Simulation summary

crystal & case & theory & remark & C_Q(¹⁷O) [MHz] \\
\hline
low-density a-InGaZnO$_4$ (ρ = 5.24 g/cm³) & O atom (bonded to 3 In and 1 Ga; 2.68 Å from the defect) at an O vacancy holding two H (charge +2; as one H on metal and a hydroxyl; the missing O was bonded to 2 In and 1 Ga; nearest metals Ga at 1.8 Å, In at 2.3 Å, In at 2.4 Å, Ga at 3.2 Å and In at 3.4 Å) & HSE06 on r2SCAN geometries & such values missed their lab check; a learned potential made the glass & 2.58 \\